HSEsol predicts that Sr2PtZn in R3m has an average volume per atom of 33 Å³/atom.
PET-OMAD-S (machine-learned potential) gives hexagonal CuSnZr in P6₃mc a frequency of the lowest Γ-point optical mode (negative values denote imaginary frequencies) of 99.80 cm⁻¹.